We ran PBE on AlGa₂InSb₄ [Cm] (+0.5% [100] uniaxial strain) and found that its strain energy per atom is 0.171 meV atom⁻¹ and its uniaxial stress (+ tensile, − compressive) is 0.381 GPa.
We ran PBE+D3(BJ) on InSbNP [P3m1] (+2% biaxial strain in the (0001) plane) and found that its strain energy per atom is 10.63 meV atom⁻¹ and its avg. in-plane stress (+ = tension) is 3.679 GPa.
When W₂SSe₃ [P3m1] (+1.5% [11̄00] uniaxial strain) is calculated with GFN1-xTB (tight binding), the strain energy per atom is 2.269 meV atom⁻¹ and the uniaxial stress (+ tensile, − compressive) is 2.612 GPa.
We ran PBE on InSc₅N₆ [C2/m] ((001) biaxial strain, ε = +1.6%) and found that its strain energy per atom is 6.569 meV atom⁻¹ and its avg. in-plane stress (+ = tension) is 5.536 GPa.
We ran PET-OMat-S (machine-learned potential) on Cu2SnS3 [Cc] (+1% biaxial strain in the (001) plane) and found that its strain energy per atom is 1.505 meV atom⁻¹ and its avg. in-plane stress (+ = tension) is 1.169 GPa.
When VNbTi₂N₄ [C2/m] ((001) biaxial strain, ε = +2.4%) is calculated with PET-MAD-S 1.6 (machine-learned potential), the strain energy per atom is 17.07 meV atom⁻¹ and the avg. in-plane stress (+ = tension) is 11.39 GPa.
When ZrHf₃O₈ [I4̄2m] ((100) biaxial strain, ε = +1.5%) is calculated with PET-MAD-S 1.6 (machine-learned potential), the strain energy per atom is 6.383 meV atom⁻¹ and the avg. in-plane stress (+ = tension) is 5.775 GPa.
When CdPd₅As [P4/mmm] (-1.5% [001] uniaxial strain) is calculated with MACE-MPA-0 (machine-learned potential), the strain energy per atom is 1.350 meV atom⁻¹ and the uniaxial stress (+ tensile, − compressive) is -1.718 GPa.
When Ga₃InN₄ [Pm] (ε = +2% along [010], all other strain components zero) is calculated with PET-OMAD-S (machine-learned potential), the strain energy per atom is 4.244 meV atom⁻¹ and the uniaxial stress (+ tensile, − compressive) is 5.381 GPa.
We ran PET-OMat-S (machine-learned potential) on fluorite-type CuAl₂ ((001) biaxial strain, ε = -1.5%) and found that its strain energy per atom is 3.407 meV atom⁻¹ and its avg. in-plane stress (+ = tension) is -2.283 GPa.
When strontium aluminum tantalate (Sr₂AlTaO₆) [P4/mmm] ((001) biaxial strain, ε = +1%) is calculated with r²SCAN, the strain energy per atom is 2.862 meV atom⁻¹ and the avg. in-plane stress (+ = tension) is 3.933 GPa.
When a sheet of InGaS2 (+1.5% biaxial strain in its plane) is calculated with CHGNet 0.3.0 (machine-learned potential), the strain energy per atom is 1.869 meV atom⁻¹ and the avg. in-plane σ2D (tension > 0) is 0.644 N/m.
When cuprite (dicopper oxide) ((111) biaxial strain, ε = -1.2%) is calculated with rigid-ion Morse (force field), the strain energy per atom is 1.018 meV atom⁻¹ and the avg. in-plane stress (+ = tension) is -0.989 GPa.
When SnC₂Si₉ [P3] ((0001) biaxial strain, ε = -1%) is calculated with PET-OMAD-S (machine-learned potential), the strain energy per atom is 2.814 meV atom⁻¹ and the avg. in-plane stress (+ = tension) is -2.663 GPa.
We ran PET-MAD-S 1.6 (machine-learned potential) on ferroelectric LiTaO3 [R3c] (+1% biaxial strain in the (0001) plane) and found that its strain energy per atom is 1.479 meV atom⁻¹ and its avg. in-plane stress (+ = tension) is 2.248 GPa.
When rutile SnO2 [P42/mnm] (+3.6% shear strain between [100] and [001]) is calculated with PBEsol, the strain energy per atom is 4.397 meV atom⁻¹ and the stress in shear is 3.197 GPa.
We ran GFN1-xTB (tight binding) on 2H-tungsten diselenide (-2.25% biaxial (0001) strain at constant perpendicular cell length) and found that its strain energy per atom is 12.77 meV atom⁻¹ and its avg. in-plane stress (+ = tension) is -5.034 GPa.
We ran r²SCAN on Na3OCl [Pm-3m] (+2% biaxial strain in the (001) plane) and found that its strain energy per atom is 3.808 meV atom⁻¹ and its avg. in-plane stress (+ = tension) is 1.637 GPa.
We ran MEAM (force field) on MnFe2Ni [P4/mmm] (+2% uniaxial strain along [001]) and found that its strain energy per atom is 1.223 meV atom⁻¹ and its uniaxial stress (+ tensile, − compressive) is 1.714 GPa.
When In2Ge2O7 [Fd-3m] (-0.5% biaxial strain in the (110) plane) is calculated with r²SCAN, the strain energy per atom is 0.597 meV atom⁻¹ and the avg. in-plane stress (+ = tension) is -1.845 GPa.
When SiGe [P3m1] (+0.75% [11̄00]/[0001] shear strain) is calculated with LDA, the strain energy per atom is 0.175 meV atom⁻¹ and the stress in shear is 0.362 GPa.
When Si₂CGe [P4̄m2] (-3% [100] uniaxial strain) is calculated with PBE (remark: doubtful), the strain energy per atom is -0.533 meV atom⁻¹.
When GeScBiTe₄ [I4̄m2] (ε = +3% along [001], all other strain components zero) is calculated with r²SCAN, the strain energy per atom is 8.590 meV atom⁻¹ and the uniaxial stress (+ tensile, − compressive) is 2.693 GPa.
When SnSi₂Ge₃ [Imm2] ((001) biaxial strain, ε = -1.2%) is calculated with GFN1-xTB (tight binding), the strain energy per atom is 2.290 meV atom⁻¹ and the avg. in-plane stress (+ = tension) is -1.262 GPa.